* Ta(CH3NCH2)(N(CH3)2) adsorbed on N-terminated ε-TaN(10-11): rev-vdW-DF2 net Bader charge on the adsorbate -0.40 e, work function change on adsorption (one adsorbate per 1.12 nm²) -0.96 eV, highest harmonic wavenumber of the adsorbate 3016 cm-1